Simulation summary

Ni(iPr-amd)2 adsorbed on Al-terminated Ni2Al3(10-11) (iPr-amd: N,N'-diisopropylacetamidinate) was studied in detailed balance with unit sticking on r2SCAN+rVV10//rev-vdW-DF2 (remark: the same calculation in rev-vdW-DF2 missed its lab check on binding energies; some starts fell apart, so it may be short-lived), where its log10 k_des(200 °C) in s⁻¹ equals -32.9, its log10 k_des(300 °C) in s⁻¹ equals -23.2 and its log10 k_des(400 °C) in s⁻¹ equals -16.4. AlCpI2 adsorbed on Al-terminated D023-ZrAl3(110) was studied in detailed balance with unit sticking on optB88-vdW//rev-vdW-DF2 (remark: the same calculation in rev-vdW-DF2 missed its lab check on binding energies; some starts fell apart, so it may be short-lived), where its log10 k_des(200 °C) in s⁻¹ equals -8.0, its log10 k_des(300 °C) in s⁻¹ equals -3.5 and its log10 k_des(400 °C) in s⁻¹ equals -0.4. adsorbed CH₂CHNCCH₂ on Co/Si-terminated CoSi₂(110) was studied in detailed balance with unit sticking on RPBE//rev-vdW-DF2 (remark: the same calculation in rev-vdW-DF2 missed its lab check on binding energies; the surface itself rearranges), where its log10 k_des(200 °C) in s⁻¹ equals 4.7, its log10 k_des(300 °C) in s⁻¹ equals 7.5 and its log10 k_des(400 °C) in s⁻¹ equals 9.4. Within detailed balance with unit sticking on rev-vdW-DF2, EtCpH adsorbed on Ir(100) (EtCpH: 1-ethylcyclopentadiene) (remark: this method missed its lab check on binding energies) is found to have a log10 k_des(200 °C) in s⁻¹ of -13.9, a log10 k_des(300 °C) in s⁻¹ of -8.1 and a log10 k_des(400 °C) in s⁻¹ of -4.1. Within detailed balance with unit sticking on optB88-vdW//rev-vdW-DF2, CH₃CHO adsorbed on Al/Cu-terminated η2-CuAl(001) (axes b < c < a) (remark: the same calculation in rev-vdW-DF2 missed its lab check on binding energies) is found to have a log10 k_des(200 °C) in s⁻¹ of -4.0, a log10 k_des(300 °C) in s⁻¹ of -0.3 and a log10 k_des(400 °C) in s⁻¹ of 2.3. adsorbed HI on Si/Ti-terminated Ti₅Si₃(0001) was studied in detailed balance with unit sticking on r2SCAN+rVV10//rev-vdW-DF2 (remark: the same calculation in rev-vdW-DF2 missed its lab check on binding energies; run without spin, with rev-vdW-DF2's change with spin added; the program warned about an electronic state; some starts fell apart, so it may be short-lived), where its log10 k_des(200 °C) in s⁻¹ equals 6.1, its log10 k_des(300 °C) in s⁻¹ equals 7.6 and its log10 k_des(400 °C) in s⁻¹ equals 8.7. Al(N(CH3)2)Cl2 adsorbed on Al/Ru-terminated RuAl(110) was studied in detailed balance with unit sticking on rev-vdW-DF2 (remark: this method missed its lab check on binding energies), where its log10 k_des(200 °C) in s⁻¹ equals -10.1, its log10 k_des(300 °C) in s⁻¹ equals -5.1 and its log10 k_des(400 °C) in s⁻¹ equals -1.7.